Calculated properties

At the r²SCAN+rVV10 level, Ag2Al (space group C2/c) shows a volume of 16.2 Å3/atom. According to r2SCAN, Cd1 In2 P4 Sn1 (space group I-42m, #121) has a volume of 25.6 Å3/atom. According to WC, Cu9 Li2 Ni1 (space group P-3m1, #164) has a volume of 11.2 Å3/atom. At the r2SCAN level, Cl6 K2 Nb1 (space group P-3m1, #164) shows a volume of 26.7 Å3/atom.